tetragonal TiSrO3 (I4/mcm), Tc-on-Ti substitution, charge +2, spin 1/2, about C1 symmetry, nucleus: Sr with 12 O at 2.65 to 2.87 Å, 3.42 Å from the atom with the most spin by HSE06 hybrid DFT (remark: some of the distortion may be the host's own; the isotropic part lacks core polarization) → principal HFCC A(⁸⁷Sr), smallest in magnitude -0.49 MHz, intermediate-magnitude principal value of the ⁸⁷Sr hyperfine tensor -0.54 MHz, largest-magnitude principal value of the ⁸⁷Sr hyperfine tensor -1.00 MHz